RuMoNb6 (Pmmm) by DFT (PBEsol) → cell volume per atom 17 A^3/atom
chalcopyrite ZnGeP2 (I-42d), -1.5% (110) biaxial strain by DFT (r2SCAN) → direction-averaged hole mass m_h (harmonic mean) 0.229 m_0, total energy per atom referenced to zero strain 5.532 meV atom⁻¹, mean in-plane stress σ_∥ (positive = tensile) -2.951 GPa [observed: unstrained ZnGeP2 (I-42d): hole mass = 0.5 m_e (260 to 430 K, transport)]